Computed values

ωB97M-V//r²SCAN+rVV10 with a CCSD(T) cluster correction gives the etch step (*O)2SiF(OH) + HF(g) + HF(g) → (*O)SiF2(OH) + *OH + HF(g) (HF breaking the Si-O back bond, with a second HF as the proton's relay) on OH-covered SiO$_{2}$ (0001) surface (α-quartz model) with 9.7 silanediol-type hydroxyls per nm², counted as OH (1.44 nm^2 surface supercell) (remark: r2SCAN+rVV10 missed its lab check on barriers; a higher saddle may lie on the way; the saddle may be that of another motion) an E$_{a}$ from the adsorbed state of 1.69 eV, a transition state energy with respect to the separated reactants of 0.70 eV, an activation energy of the reverse reaction, measured from the adsorbed products of 1.19 eV and a max_(i<j) (E$_{j}$ − E$_{i}$) along the reaction path, including desorption of 1.79 eV. r²SCAN+rVV10 gives the etch step (*Si)2(*SiBr)SiBr + Br2(g) → (*Si)(*SiBr)SiBr2 + *SiBr (Br2 breaking the Si-Si back bond) on Si(100)(2×1)-Br, one Br atop each dimer atom (1.18 nm^2 surface supercell) (remark: this method missed its lab check on barriers; a lower path may exist) an E$_{a}$ from the adsorbed state of 2.07 eV, a transition state energy with respect to the separated reactants of 1.83 eV, a transition-state energy relative to the final state, E$_{TS}$ − E$_{FS}$ of 1.90 eV and an E$_{a}$,overall (largest rise from any state to a later one) of 2.07 eV.